[SCAN] Hf2IrAgSn2 in #160, +1.6% uniaxial strain along [1-100], other dimensions held: calculated direct band gap = 1.373 eV
[HSE06] cubic Cs3AlF6, +2% uniaxial strain along [111]: calculated direct band gap = 8.718 eV
[GW (G0W0 from PBE)] TiGeSi2O8 in P3m1, at 20 GPa: calculated direct band gap = 6.957 eV
[HSE06@PBE] HfSnSi2O8 in #6, +2% biaxial strain in the (001) plane: calculated direct band gap = 4.222 eV
[HSE06@PBE] HfSnS4 in P-3m1, +1.6% uniaxial strain along [11-20], other dimensions held: calculated direct band gap = 2.619 eV
[PBE0@PBE] K2SbNbO6 in #25, -3% biaxial strain in the (100) plane, other dimensions held: calculated direct band gap = 4.526 eV
[PBE0@PBE] rhombohedral AlF3, at 4 GPa: calculated direct band gap = 11.26 eV [experiment: AlF3 (R-3c) at ambient pressure: band gap = 11.0 eV (approximate value)]
[HSE06@PBE] K2Zn3P2Br2 in Ima2, +3% shear strain between [001] and [100]: calculated direct band gap = 3.053 eV